Q: What does DFT-r2SCAN give for Ba2 Ge1 Sn1 Zn2 in P-6m2 (-3% uniaxial strain along [0001])?
A: The strain averaged over the two transverse directions is 0.769 %.